{"formula": "antiferrodistortive SrTiO3", "case": "magnesium–hydrogen defect pair (Mg_{Ti}–H_{i}), charge 0, spin 1/2, about C1 symmetry, nucleus: Mg with 6 O at 1.96 to 2.09 Å and 1 H at 2.00 Å, part of the defect, 2.05 Å from the atom with the most spin", "xc": "r2SCAN on HSE06 geometries", "remark": "this charge is never the stable one; some of the distortion may be the host's own; the isotropic part lacks core polarization", "isotropic HFCC of magnesium-25 [MHz]": 1.82, "axial component b of the ²⁵Mg hyperfine tensor (A_∥ = A_iso + 2b) [MHz]": -0.18}
{"formula": "ferroelectric orthorhombic HfO2", "case": "magnesium–magnesium defect pair (Mg_{Hf}–Mg_{Hf}), charge -1, spin 1/2, about C1 symmetry, nucleus: Mg with 6 O at 2.05 to 2.30 Å, part of the defect, 3.19 Å from the atom with the most spin", "xc": "r2SCAN on HSE06 geometries", "remark": "this charge is never the stable one; the electron may be partly the host's own; the isotropic part lacks core polarization", "isotropic HFCC of magnesium-25 [MHz]": -0.64, "axial component b of the ²⁵Mg hyperfine tensor (A_∥ = A_iso + 2b) [MHz]": -0.50}
{"formula": "monoclinic ZrO2", "sg": "P2_1/c, no. 14", "case": "carbon–magnesium defect pair (C_{O}–Mg_{Zr}), charge +1, spin 1/2, on the O site with 3 Zr at a mean 2.09 Å, about C1 symmetry, nucleus: Mg with 4 O at 1.95 to 2.05 Å and 1 C at 2.10 Å, part of the defect, 2.1 Å from the atom with the most spin", "xc": "PBEsol on HSE06 geometries", "remark": "this charge is never the stable one; the isotropic part lacks core polarization", "isotropic HFCC of magnesium-25 [MHz]": -43.3, "axial component b of the ²⁵Mg hyperfine tensor (A_∥ = A_iso + 2b) [MHz]": -2.87}
{"formula": "zinc-blende GaP", "case": "cadmium–magnesium defect pair (Cd_{Ga}–Mg_{Ga}), charge -1, spin 1/2, about Cs symmetry, nucleus: Mg with 4 P at 2.45 to 2.49 Å, part of the defect, 2.49 Å from the atom with the most spin", "xc": "HSE06", "remark": "the isotropic part lacks core polarization", "isotropic HFCC of magnesium-25 [MHz]": 2.61, "axial component b of the ²⁵Mg hyperfine tensor (A_∥ = A_iso + 2b) [MHz]": -0.95}
{"formula": "MgO", "sg": "Fm-3m", "case": "Li on Mg's site next to a vacancy of O, charge 0, spin 1/2, about C4v symmetry, nucleus: Mg with 5 O at 2.03 to 2.09 Å, with the most spin", "xc": "r2SCAN on HSE06 geometries", "remark": "the isotropic part lacks core polarization", "isotropic HFCC of magnesium-25 [MHz]": -15.5, "axial component b of the ²⁵Mg hyperfine tensor (A_∥ = A_iso + 2b) [MHz]": -1.86}
{"formula": "hexagonal BN", "case": "magnesium–vacancy defect pair (Mg_{B}–Vac_{N}), at the measured lattice, charge +1, spin 1/2, about Cs symmetry, nucleus: Mg with 3 N at 1.98 to 2.19 Å, part of the defect, 1.98 Å from the atom with the most spin", "xc": "PBEsol on HSE06 geometries", "remark": "the isotropic part lacks core polarization", "isotropic HFCC of magnesium-25 [MHz]": 6.64, "axial component b of the ²⁵Mg hyperfine tensor (A_∥ = A_iso + 2b) [MHz]": -0.85}
{"formula": "β-Si3N4", "case": "magnesium–phosphorus defect pair (Mg_{Si}–P_{Si}), charge 0, spin 1/2, about C1 symmetry, nucleus: Mg with 4 N at 1.92 to 2.00 Å, part of the defect, 2.0 Å from the atom with the most spin", "xc": "PBEsol on HSE06 geometries", "remark": "the isotropic part lacks core polarization", "isotropic HFCC of magnesium-25 [MHz]": 2.20, "axial component b of the ²⁵Mg hyperfine tensor (A_∥ = A_iso + 2b) [MHz]": -0.14}
{"formula": "4H-SiC", "sg": "P63mc", "case": "F on C's site next to Mg on Si's site, 4H polytype, charge 0, spin 1/2, on the hexagonal site of C and the quasi-cubic site of Si, about C1 symmetry, nucleus: Mg with 1 F at 2.06 Å and 3 C at 2.06 to 2.07 Å, part of the defect, 3.26 Å from the atom with the most spin", "xc": "r2SCAN on HSE06 geometries", "remark": "this charge is never the stable one; the isotropic part lacks core polarization", "isotropic HFCC of magnesium-25 [MHz]": -0.82, "axial component b of the ²⁵Mg hyperfine tensor (A_∥ = A_iso + 2b) [MHz]": -0.56}
{"formula": "diamond (C)", "case": "beryllium–magnesium defect pair (Be_{C}–Mg_{C}), charge +1, spin 1/2, about Cs symmetry, nucleus: Mg with 1 Be at 1.91 Å and 8 C at 2.02 to 2.58 Å, part of the defect, 2.02 Å from the atom with the most spin", "xc": "HSE06", "remark": "the isotropic part lacks core polarization", "isotropic HFCC of magnesium-25 [MHz]": 4.68, "axial component b of the ²⁵Mg hyperfine tensor (A_∥ = A_iso + 2b) [MHz]": 3.34}
{"formula": "wurtzite AlN", "sg": "P6_3mc, no. 186", "case": "calcium–magnesium defect pair (Ca_{Al}–Mg_{Al}), charge -1, spin 1/2, about Cs symmetry, nucleus: Mg with 4 N at 2.00 to 2.08 Å, part of the defect, 2.08 Å from the atom with the most spin", "xc": "PBEsol on HSE06 geometries", "remark": "the isotropic part lacks core polarization", "isotropic HFCC of magnesium-25 [MHz]": 2.62, "axial component b of the ²⁵Mg hyperfine tensor (A_∥ = A_iso + 2b) [MHz]": -0.26}
{"formula": "corundum (Al2O3)", "case": "magnesium–yttrium defect pair (Mg_{Al}–Y_{Al}), charge +1, spin 1, about C1 symmetry, nucleus: Mg with 5 O at 1.88 to 2.41 Å, part of the defect, 2.51 Å from the atom with the most spin", "xc": "r2SCAN on HSE06 geometries", "remark": "the isotropic part lacks core polarization", "isotropic HFCC of magnesium-25 [MHz]": 1.76, "axial component b of the ²⁵Mg hyperfine tensor (A_∥ = A_iso + 2b) [MHz]": -0.08}
{"formula": "cubic In2O3", "case": "gallium–magnesium defect pair (Ga_{In}–Mg_{In}), charge 0, spin 1/2, on the In site with 6 O at a mean 2.18 Å and the In site with 6 O at a mean 2.19 Å, about C1 symmetry, nucleus: Mg with 6 O at 2.09 to 2.19 Å, part of the defect, 2.15 Å from the atom with the most spin", "xc": "PBEsol on HSE06 geometries", "remark": "a lower, rearranged state exists; the isotropic part lacks core polarization", "isotropic HFCC of magnesium-25 [MHz]": 2.89, "axial component b of the ²⁵Mg hyperfine tensor (A_∥ = A_iso + 2b) [MHz]": -0.14}
{"formula": "c-Si", "case": "magnesium interstitial (Mg_{i}), charge +1, spin 1/2, about Td symmetry, nucleus: Mg with 10 Si at 2.50 to 2.78 Å, part of the defect and with the most spin", "xc": "HSE06", "remark": "probably depends on the cell's size; sensitive to the k-mesh; the isotropic part lacks core polarization", "isotropic HFCC of magnesium-25 [MHz]": -97.5, "axial component b of the ²⁵Mg hyperfine tensor (A_∥ = A_iso + 2b) [MHz]": 0.00}